Simulation summary

tetragonal TiRuAgCu (I-4m2, No. 119) / DFT-PBE / E_f -0.10 eV per atom
Ru2IrNi (P3m1) / DFT-r2SCAN / E_f 0.04 eV per atom
TaWSi4 (P4/mmm) / DFT-PBEsol / E_f -0.48 eV per atom
hexagonal TaWCo6 (P-6m2, No. 187) / DFT-PBE / E_f -0.16 eV per atom
rhombohedral RbScS2 (R-3m, No. 166) / PET-OMAD-S (machine-learned potential) / E_f -1.78 eV per atom
galena (PbS) (Fm-3m) / DFT-r2SCAN / E_f -0.68 eV per atom; vs experiment: formation enthalpy -100 kJ/mol (298 K)
tetragonal HfZr2C3 (I4/mmm, No. 139) / DFT-PBEsol / E_f -0.96 eV per atom
coloradoite (mercury telluride) / PBEsol+D3(BJ) / E_f -0.08 eV per atom; vs experiment: formation enthalpy -33.9 kJ/mol (298 K)
orthorhombic TaTiAl6 (Cmmm, No. 65) / DFT-PBEsol / E_f -0.37 eV per atom
tetragonal LiNiBC (P4/nmm, No. 129) / DFT (LDA) / E_f 0.54 eV per atom
tetragonal Cu3NbS4 (copper niobium sulfide) (I-42m, No. 121) / DFT-PBEsol / E_f -0.55 eV per atom
rock-salt HfN (Fm-3m) / DFT-PBEsol / E_f -1.95 eV per atom; vs experiment: formation enthalpy -369.4 kJ/mol (NaCl type)
Zr3TiN4 (Pm-3m) / PET-OMat-S (machine-learned potential) / E_f -1.76 eV per atom
tetragonal Na4Mg3ZnAs4 (I-42m, No. 121) / DFT-PBEsol / E_f -0.57 eV per atom
TiVB2 (P4/mmm) / DFT (LDA) / E_f -0.42 eV per atom
cubic Na2AuSn (F-43m, No. 216) / DFT-PBEsol / E_f -0.27 eV per atom